polar orthorhombic ZrO2 whose cation sites are 6.25% Y and 3.12% Ti, with 1.56% of the O sites vacant to compensate, stress-free, one Zr29Y2TiO63 SQS, monodomain, 1 = long axis, 3 = polarization direction with fluorite as the nonpolar reference; HSE06 (remark: not checked against measurements; uncertain, as one strain is very soft; functionals disagree widely); piezoelectric charge coefficient (d33): -40.5 pm/V
H-covered Si(111), reaction GaCl3(g) + H* → GaCl2* + HCl(g) (exchange with a surface group; the two bonds swap partners) at a surface Si atom, 1.15 nm² cell; RPBE//r²SCAN+rVV10 (remark: not checked against measurements); E_a from the adsorbed state: 1.48 eV; E_TS − E(separated reactants): 1.59 eV; energy barrier of the reverse surface reaction, from adsorbed products: 0.95 eV; overall reaction barrier, maximum energy rise from any state to a subsequent state, including product desorption: 1.59 eV
bare cubic TaN(100), distorted, surface Ta atom (bonded to 5 N, and to O of the adsorbate; level with the adsorbate-free surface's top heavy atom; one of 2 alike) beside reacted O2 (split into 2 × O (on Ta)), coverage 0.65 per nm²; r²SCAN ΔSCF on r²SCAN+rVV10 geometries (remark: its lab check passed, but had no case like this; the thin slab distorts; the surface is metastable, as it has a lower form; the slab is probably too thin, so it may be 0.4 eV off; its calibration, in a metal, may not carry over; other products may be lower); Ta 4f7/2 binding energy (referenced to the Fermi level, calibrated to one measured line): 24.54 eV
reaction Ti(CH3)Cp2* → Ti(CH3)(Cp)* + (Cp)* on Si-terminated C54-TiSi2(111); r²SCAN+rVV10//rev-vdW-DF2 (remark: this method puts whole depositions too far uphill; the surface itself rearranges); surface reaction energy ΔE, each adsorbate in its own cell: 0.29 eV
α-cristobalite SiO2(101) slab bearing 4.9 single silanols (≡Si-OH) per square nanometer of surface, band of the skeletal bend at CH bonded to two C (mixed with the C-C stretch of CH bonded to two C; skeletal bend at C bonded to two C and Si; the higher in wavenumber of 2 such; one mode per cell) at the reacting site after the step O-H* + SiPh(OMe)3 → O-SiPh(OMe)2* + MeOH, cell covering 1.6 square nanometres; PBEsol (remark: not checked against measurements; the product may have lower forms; rough, from few k-points); I_IR per cell (in-plane, x + y): 1.4 km/mol
oxidation of the Ge–H bond in Ge(OH)3-H by peracetic acid in aqueous solution, explicit solvation by 3 extra waters, 1 molar etchant, oxidation in more than one elementary step; r²SCAN-D4/SMD//B3LYP-D4 (remark: this method missed its lab check; B3LYP-D4 and ωB97M-V disagree, so the saddle may be misplaced; ωB97M-V's barriers for Ge and SiGe are far above those from measured etch rates); overall free-energy barrier ΔG‡ (25 °C, largest climb from the reactants or any earlier minimum): 74.7 kJ mol⁻¹; decadic logarithm of the Eyring–Polanyi rate per bond in s⁻¹ at 25 °C with etchant at 1 mol dm⁻³: -0.3
gas-phase dissociation SiMe3Cl⁺ → SiMe3⁺ + Cl; ωB97M-V//ωB97X-D3(BJ) (remark: not checked against measurements); ΔE of dissociation at 0 K: 1.43 eV
ZB AsGa, Vac_As, charge 0, spin 1/2, about Cs symmetry, nucleus: Ga with 4 As at 2.45 to 2.46 Å, 4.14 Å from the atom with the most spin, mean of 2 alike; DD-PBE0 on HSE06 geometries (remark: this charge is never the stable one); atomic spin population (Voronoi partitioning): 0.027 electrons
one Ru atom on defect-free freestanding single-layer 1H-TaS2, at its adsorption site; rev-vdW-DF2; Q_B(Ru): 0.00 e; Hirshfeld magnetic moment of Ru: 0.00 μB; total magnetisation: 0 μB; shortest Ru-S distance: 2.22 angstrom; shortest Ru-Ta distance: 2.63 angstrom
CH2CCCCH2 adsorbed on the Co/Si-terminated CoSi2(110) surface; rev-vdW-DF2; change in zero-point energy upon adsorption: 0.1 eV; net charge of the adsorbed species by Bader analysis: -2.17 e; change in work function due to adsorption of one adsorbate per 1.21 nm²: -0.33 eV; highest harmonic vibrational frequency of the adsorbate: 3097 cm-1
baddeleyite-type HfO2, Mn_Hf, q = +1, S = 2, approximate C1 symmetry; HSE06 (remark: the ground state is unsure); total spin population on the Hf atoms: -0.01 electrons; total spin population on the Mn atoms: 3.04 electrons; total spin population on the O atoms: 0.97 electrons
rocksalt SY; RPBE; lattice constant a: 5.5758 angstrom; vs lab value: a = 5.49 Å